Computed values

r2SCAN meta-GGA run on tetragonal PtCo₃ [I4/mmm] finished: electronic density of states N(E_F) with SO coupling = 0.86 per eV per atom, atomization energy per atom with SOC = 4.83 eV atom⁻¹
r2SCAN meta-GGA run on Hf2ZrCo2Pd2As4 [Pm] finished: electronic density of states N(E_F) with SO coupling = 0.34 per eV per atom
r2SCAN meta-GGA run on monoclinic Ir₂NiCr₂ [C2/m] finished: electronic density of states N(E_F) with SO coupling = 0.78 per eV per atom, atomization energy per atom with SOC = 4.96 eV atom⁻¹
r2SCAN meta-GGA run on orthorhombic tantalum trialuminide [Pmmn] finished: electronic density of states N(E_F) with SO coupling = 0.04 per eV per atom, atomization energy per atom with SOC = 4.90 eV atom⁻¹; vs observed: TaAl3 (DO22, I4/mmm): cohesive energy = 4.79 eV per atom (derived from heat of formation)
r2SCAN meta-GGA run on tetragonal Sn₂PdIrLa [P4/nmm] finished: electronic density of states N(E_F) with SO coupling = 0.60 per eV per atom
r2SCAN meta-GGA run on Pt6In2BP [I4mm] finished: electronic density of states N(E_F) with SO coupling = 0.32 per eV per atom
r2SCAN meta-GGA run on tetragonal Al₇AuBa₂ [P4mm] finished: electronic density of states N(E_F) with SO coupling = 0.32 per eV per atom
r2SCAN meta-GGA run on Hf2TiAgC [P4/mmm] finished: electronic density of states N(E_F) with SO coupling = 0.41 per eV per atom
r2SCAN meta-GGA run on monoclinic AuNb₃Ta₆ [P2₁/m] finished: electronic density of states N(E_F) with SO coupling = 0.88 per eV per atom
r2SCAN meta-GGA run on tetragonal Sn₃GaPd₁₂ [P4/mmm] finished: electronic density of states N(E_F) with SO coupling = 0.58 per eV per atom
r2SCAN meta-GGA run on orthorhombic InAu₂Ge [Pmmn] finished: electronic density of states N(E_F) with SO coupling = 0.29 per eV per atom
r2SCAN meta-GGA run on La8RuRhPt2 [P2/m] finished: electronic density of states N(E_F) with SO coupling = 0.80 per eV per atom, atomization energy per atom with SOC = 5.00 eV atom⁻¹
r2SCAN meta-GGA run on tetragonal Rh₂HfY [P4/mmm] finished: electronic density of states N(E_F) with SO coupling = 0.64 per eV per atom, atomization energy per atom with SOC = 5.99 eV atom⁻¹
r2SCAN+rVV10 run on monoclinic Y₄GeBiSe₂ [P2/m] finished: electronic density of states N(E_F) with SO coupling = 0.25 per eV per atom
r2SCAN+rVV10 run on CuZr4Te8 [F-43m] finished: electronic density of states N(E_F) with SO coupling = 0.38 per eV per atom
r2SCAN+rVV10 run on tetragonal TlRbTe₂Se₄ [I4̄2m] finished: electronic density of states N(E_F) with SO coupling = 0.26 per eV per atom
r2SCAN meta-GGA run on tetragonal Bi₃PtPd₁₂ [P4/mmm] finished: electronic density of states N(E_F) with SO coupling = 0.47 per eV per atom
r2SCAN+rVV10 run on monoclinic In₂LaSr₂Sb₄ [C2/m] finished: electronic density of states N(E_F) with SO coupling = 0.48 per eV per atom
r2SCAN meta-GGA run on monoclinic Pt₄SiB [C2/m] finished: electronic density of states N(E_F) with SO coupling = 0.13 per eV per atom, atomization energy per atom with SOC = 5.71 eV atom⁻¹
r2SCAN meta-GGA run on CaSnGe [Cmcm] finished: electronic density of states N(E_F) with SO coupling = 0.41 per eV per atom
r2SCAN+rVV10 run on La3Sb2Se [Immm] finished: electronic density of states N(E_F) with SO coupling = 0.34 per eV per atom
r2SCAN meta-GGA run on hexagonal Ti₅Sb₃N [P6₃/mcm] finished: electronic density of states N(E_F) with SO coupling = 0.69 per eV per atom
r2SCAN meta-GGA run on tetragonal PtVTi₂C [P4/mmm] finished: electronic density of states N(E_F) with SO coupling = 0.51 per eV per atom, atomization energy per atom with SOC = 6.12 eV atom⁻¹
r2SCAN+rVV10 run on monoclinic UIn₂CaTe₄ [P2/m] finished: electronic density of states N(E_F) with SO coupling = 0.34 per eV per atom
r2SCAN meta-GGA run on tetragonal SnTiLa [P4/nmm] finished: electronic density of states N(E_F) with SO coupling = 0.61 per eV per atom
r2SCAN meta-GGA run on SrLaPt2Ga2 [P-3m1] finished: electronic density of states N(E_F) with SO coupling = 0.57 per eV per atom
r2SCAN meta-GGA run on tetragonal Au₃CrTi₄ [P4/mmm] finished: electronic density of states N(E_F) with SO coupling = 0.68 per eV per atom
r2SCAN+rVV10 run on monoclinic ZrMn₂Te₄ [C2/m] finished: electronic density of states N(E_F) with SO coupling = 0.06 per eV per atom
r2SCAN meta-GGA run on tetragonal Al₅Ir [I4/mcm] finished: electronic density of states N(E_F) with SO coupling = 0.26 per eV per atom, atomization energy per atom with SOC = 4.54 eV atom⁻¹
r2SCAN meta-GGA run on orthorhombic AuPd₁₄Mg [Amm2] finished: electronic density of states N(E_F) with SO coupling = 1.17 per eV per atom
r2SCAN meta-GGA run on Ti2SnP [R3m] finished: electronic density of states N(E_F) with SO coupling = 0.67 per eV per atom
r2SCAN meta-GGA run on monoclinic BiInAu₂ [Pm] finished: electronic density of states N(E_F) with SO coupling = 0.38 per eV per atom